DFT results

Compound & Space group & Case & Method & Remark & Result \\
\hline
diamond cubic Si & Fd-3m & Al on Si's site next to C on Si's site, in its lowest form at each charge & DD-r²SCAN & - & relaxation volume in charge state -1 with the Fermi level at the valence band maximum -20.3 Å³; charge-state -1 relaxation volume, Fermi level pinned to the conduction band edge -17.6 Å³; formation energy shift per percent of tensile biaxial (001) strain, q = -1, at EF = EV 159 meV/%; strain derivative of the defect formation energy for uniaxial stress along [110] (tensile strain positive), charge state -1, EF at the VBM, minimum over defect orientations 70 meV/%; upper limit over orientations of the formation energy vs. tensile strain slope, uniaxial stress along [110], charge -1, Fermi energy at the valence band edge 78 meV/% \\
4H-SiC & P63mc & C on Si's site next to F on C's site, in its lowest form at each charge & hybrid DFT (HSE06) & not checked against measurements & relaxation volume in charge state 0 -2.6 Å³; rate of change of formation energy with (001) in-plane biaxial tensile strain at charge 0 164 meV/%; lowest slope of formation energy vs. tensile strain among defect orientations, uniaxial stress along [100], charge 0 -30 meV/%; strain sensitivity of the defect formation energy under [100] uniaxial tensile stress, signed maximum over orientations (q = 0) 256 meV/% \\
monoclinic hafnium oxide & - & missing O atom next to Hf-site Mg, lowest-energy configuration for each charge state & hybrid DFT (HSE06) & not checked against measurements & relaxation volume in charge state -2 with the Fermi level at the valence band maximum 0.1 Å³; charge-state -2 relaxation volume, Fermi level pinned to the conduction band edge 0.0 Å³; formation energy shift per percent of tensile biaxial (001) strain, q = -2, at EF = EV -67 meV/%; formation energy change per unit tensile strain under [100] uniaxial stress, q = -2, EF at the valence band maximum -83 meV/% \\